First-principles data

| Formula | Case | Method | Remark | Result |
|---|---|---|---|---|
| clean Pt(111) surface | Si atom (in SiH2; bonded to 2 H, and to 2 Pt of the surface) of the adsorbed product of the step SiH2Cl* → SiH2* + Cl* (earlier: SiH2Cl2 dissociates at its bond to Cl), surface coverage 0.94 nm⁻² | RPBE ΔSCF on r2SCAN+rVV10 geometries | not checked against measurements; the program warned about the relaxation's electronic state; the product may have lower forms | E_B(Si 2p3/2) + Φ(adsorbate-free surface) − E_B(Si 2p3/2, Si bonded to 2 H and 2 Cl in SiH₂Cl₂ gas) -3.78 eV |
| clean Cu(111) surface | Si atom (bonded to N and 3 C) of intact adsorbed trimethyl(pyrrolidino)silane, surface coverage 0.67 nm⁻² | r2SCAN ΔSCF on r2SCAN+rVV10 geometries | not checked against measurements | core-level Si 2p3/2 binding-energy shift (relative to Si bonded to N and 3 C in gaseous SiMe3(NC4H8), after adding the adsorbate-free surface's work function) -0.05 eV; initial-state part of the Si 2p3/2 shift (relative to Si bonded to N and 3 C in gaseous SiMe3(NC4H8), after adding the adsorbate-free surface's work function) 1.56 eV; final-state (screening) part of the Si 2p3/2 shift (relative to Si bonded to N and 3 C in gaseous SiMe3(NC4H8), after adding the adsorbate-free surface's work function) -1.61 eV |
| bare Ru(0001) | Si atom (in C3H9Si; bonded to 3 C, and to 3 Ru of the surface) of the adsorbed product of the step SiMe3(NMe2) → SiMe3* + NMe2*, coverage 0.99 per nm² | r2SCAN ΔSCF on r2SCAN+rVV10 geometries | not checked against measurements; the product may have lower forms | core-level Si 2p3/2 binding-energy shift (relative to Si bonded to N and 3 C in gaseous SiMe3(NMe2), after adding the adsorbate-free surface's work function) -1.07 eV; initial-state part of the Si 2p3/2 shift (relative to Si bonded to N and 3 C in gaseous SiMe3(NMe2), after adding the adsorbate-free surface's work function) 1.70 eV; final-state (screening) part of the Si 2p3/2 shift (relative to Si bonded to N and 3 C in gaseous SiMe3(NMe2), after adding the adsorbate-free surface's work function) -2.77 eV |
| α-cristobalite SiO₂(101) with 4.9 Q³ silanols/nm² | Si atom (in C4H12NO3Si; bonded to 2 H and N, and to O of the surface) of the adsorbed product of the step O-SiH2(NEt2)* + O3 → O-SiH2(NEtCHMe-OOOH)* (earlier: SiH2(NEt2)2 binds at O-H and loses NEt2 as HNEt2), surface coverage 0.61 nm⁻² | PBEsol ΔSCF on r2SCAN+rVV10 geometries | not checked against measurements; the product may have lower forms | Si 2p3/2 core-level binding-energy shift relative to Si bonded to 2 H and 2 N in gaseous SiH2(NEt2)2 1.08 eV |